{"compound": "Y-Pd-In compound Y3PdIn5", "space_group": "P31m, No. 157", "system": "neutral In vacancy (VIn) (12-fold site), 27-atom supercell, referenced to the pure elements", "method": "r2SCAN+SOC", "remark": "doubtful: it includes the strain energy of another functional's geometry", "defect formation energy [eV]": 1.76}
{"compound": "Sr-Y-Al compound SrY2Al9", "space_group": "R-3m, No. 166", "system": "neutral Sr vacancy (VSr), 48-atom supercell, referenced to the pure elements", "method": "r2SCAN+SOC", "defect formation energy [eV]": 1.84}
{"compound": "In7N2P2Sb3", "space_group": "R3m, No. 160", "system": "neutral In vacancy (VIn) (site 1 of 7), 42-atom supercell, referenced to the pure elements", "method": "PBEsol", "defect formation energy [eV]": -0.43}
{"compound": "Pt-Ni-Al compound PtNi3Al4", "space_group": "I4/mmm, No. 139", "system": "neutral Al antisite on the Pt site (AlPt), 32-atom supercell, referenced to the pure elements", "method": "HSE06", "remark": "doubtful: it includes the strain energy of another functional's geometry", "defect formation energy [eV]": 2.60}
{"compound": "TaVMn2Ir2Al2", "space_group": "P-4m2, No. 115", "system": "neutral vanadium antisite on the Mn site, 32-atom supercell, referenced to the pure elements", "method": "r²SCAN", "defect formation energy [eV]": 0.14}
{"compound": "Ag2MnSbSe4", "space_group": "Pmn21, No. 31", "system": "neutral Sb vacancy (VSb), 32-atom supercell, referenced to the pure elements", "method": "LDA", "remark": "doubtful: it includes the strain energy of another functional's geometry", "defect formation energy [eV]": 2.43}
{"compound": "Zr5Pb3", "space_group": "P63/mcm", "system": "neutral Pb vacancy, 32-atom cell, Pb-rich", "method": "HSE06", "remark": "doubtful: it includes the strain energy of another functional's geometry", "defect formation energy [eV]": 3.69}
{"compound": "Mg4La2PtAg", "space_group": "Amm2", "system": "neutral Ag vacancy, 32-atom cell, from the pure elements", "method": "PET-OMat-S (machine-learned potential)", "defect formation energy [eV]": 1.07}
{"compound": "Mo-Zn compound MoZn3", "space_group": "Pm-3m, No. 221", "system": "neutral Zn vacancy (VZn), Zn-rich case, periodic cell with 32 atoms", "method": "PET-OMAD-S (machine-learned potential)", "defect formation energy [eV]": 1.89}
{"compound": "Hf-Ru-Fe-Ga compound HfRuFeGa", "space_group": "F-43m, No. 216", "system": "neutral Hf antisite on the Ru site (HfRu), 32-atom supercell, referenced to the pure elements", "method": "r²SCAN", "remark": "doubtful", "defect formation energy [eV]": 1.40}
{"compound": "RbC2N2I3", "space_group": "Pmmn", "system": "neutral N vacancy, 32-atom cell, from the pure elements", "method": "PBEsol", "defect formation energy [eV]": 4.10}
{"compound": "In6AlSb7", "space_group": "R3", "system": "neutral Sb interstitial, 42-atom cell, from the pure elements", "method": "PET-OMat-S (machine-learned potential)", "defect formation energy [eV]": 2.20}